DFT results

| formula | space group | system | functional | remark | result |
|---|---|---|---|---|---|
| Ti3Pt2Zn | Pmma | - | PBEsol+DMFT | - | largest screened d-shell local moment in the paramagnetic phase 0.366 μB; max. d-shell μ_inst 1.675 μB |
| Pt6Ga8Si | R-3 | neutral Ga vacancy (6-fold site), 30-atom cell, from the pure elements | r2SCAN+SOC | doubtful: it includes the strain energy of another functional's geometry | E_f 0.69 eV |
| PtPd2Al (101) | I4/mcm | 11.1 Å thick | HSE06 | - | density of electronic states g(E) within roughly 0.2 eV on either side of the Fermi level 0.384 states/eV per atom |
| CdHg4Zn3Te8 | Cmm2 | Ga_Zn (site 2 of 2), 1 in every 6 substituted | r2SCAN | - | calculated widest gap in the density of states around E_F 0.204 eV; calculated HOMO-LUMO gap 0.000 eV |
| Na3CrO4 | - | (100)-oriented slab, approximately 10 Å thick, indexed in the unit cell of the ordered structure | PBEsol | - | density of electronic states g(E) within roughly 0.2 eV on either side of the Fermi level 0.576 states/eV per atom; spin polarization near E_F 99.92 %; maximum local spin moment 1.065 μB |
| PdNi2P (001) | Cmcm | 13.0 Å thick | SCAN+rVV10 | doubtful: it includes the strain energy of another functional's geometry | surface energy γ 2.34 J/m2 |
| Mg2HfCu9 | R-3m | Co_Cu (site 1 of 3), 1 in every 36 substituted | PBEsol | - | lattice constant a 4.843 Å; length of lattice vector c 23.85 Å; mean dopant–neighbour distance over the 6 closest atoms 2.408 Å; volume change per atom -0.317 % |
| D019 WCo3 | P6_3/mmc | Bi_Co, 1 in every 18 substituted | PBEsol | - | density of electronic states g(E) within roughly 0.4 eV on either side of the Fermi level 0.941 states/eV per atom; M_tot per cell 0.000 μB; maximum local spin moment 0.000 μB |